Calculated properties

Formula  Case  Method  Remark  ¹¹⁵In nuclear quadrupole coupling constant (C_Q) [MHz]
amorphous InGaZnO4 with a low mass density of 5.53 g cm⁻³  In atom (bonded to 5 O at 2.09 to 2.29 Å), melt-quench model no. 1, without defects  r2SCAN with semicore states  such values missed their lab check, which had only other elements; a learned potential made the glass; the sign means little, as η is near 1  -298